First-principles data

r2SCAN ΔSCF on r2SCAN+rVV10 geometries gives a surface As atom (bonded to 2 Ga and In, and to Mo of the adsorbate; 0.4 Å below the adsorbate-free surface's top heavy atom) beside intact adsorbed MoO2Cl2 on clean (110)-oriented In₀.₅Ga₀.₅As surface (areal coverage of 0.69 per square nanometer) (remark: its lab check passed, but had no case like this; the alloy is an ordered stand-in) a core-level As 3d5/2 binding-energy shift (relative to the substrate's own line) of 0.40 eV, an initial-state part of the As 3d5/2 shift (relative to the substrate's own line) of 0.36 eV and a final-state (screening) part of the As 3d5/2 shift (relative to the substrate's own line) of 0.04 eV.